Crystal	Space group	System	Method	Result
GaGeAsSe	P3m1, no. 156	600 K	r2SCAN+rVV10	third-order force as a percentage of the second-order force for classical thermal displacements 23; four-phonon share of heat-carrying phonon scattering in per cent 15; percentage of lattice thermal conductivity from wave-like tunnelling 1
BiCu₂O₂(AsO₄)	Pnma, no. 62	600 K	r2SCAN meta-GGA	κL ∥ a (within one 100 nm grain) 1.1 W m-1 K-1; lattice contribution to the thermal conductivity along b within one grain of size 100 nm 2.5 W m-1 K-1; c-axis κph within one 100 nm crystallite 0.99 W m-1 K-1